Computed values

CaLaGaSi (Amm2) was studied in vdW-DF3-opt1, where its V/N equals 25.2 Å³ per atom.
Within HISS, Au₄TeO₅ (I4mm) is found to have a calculated band gap of 0.00 eV.